Calculated properties

[r²SCAN] ordered Hf0.5Zr0.5O2 [Pc], Ti at the Hf position complexed with a H interstitial defect, polar orthorhombic phase, alternating Hf and Zr (001) layers, charge state -3, C1 symmetry: H-Zr bond distance at the defect site = 1.959 Å, net integrated spin magnetization = 2 μB